Calculated properties

Task: estimate the LC-ωPBE-D3(BJ)/SMD//B3LYP-D4 result for the aqueous cleavage of the Si-Si bond of SiH2(SiH3)-SiH3 (a cluster model of silicon) by F⁻ (no further explicit waters, etchant at 1 mol/L, associative path) (remark: this method missed its lab check; with so few waters the separated reactants lie too high, so the etchant seems too reactive).
Answer: Gibbs energy of the intermediate relative to the separated reactants (adduct, 25 °C) -12.0 kJ/mol and Gibbs energy of the product complex relative to the separated reactants (25 °C) 43.3 kJ/mol

Q: What does DLPNO-CCSD(T)/CBS//B3LYP-D4 plus ωB97M-V/SMD solvation give for the aqueous cleavage of the Ge-O bond of GeH2(SiH3)-OH (a cluster model of SiGe) by F⁻ (3 further explicit waters, etchant at 1 mol/L, associative path) (remark: this method missed its lab check)?
A: The Gibbs energy of the intermediate relative to the separated reactants (adduct, 25 °C) is 54.5 kJ/mol and the Gibbs energy of the product complex relative to the separated reactants (25 °C) is 86.4 kJ/mol.